At the HSE06 level, CsK2InCl4 (P2/m) shows a ⟨d⟩ from the Cs site to its 6 NNs of 3.403 Å.

At the r2SCAN level, monoclinic CsTlIn2Cl4 (#10) shows a ⟨d⟩ from the Cs site to its 6 NNs of 3.381 Å.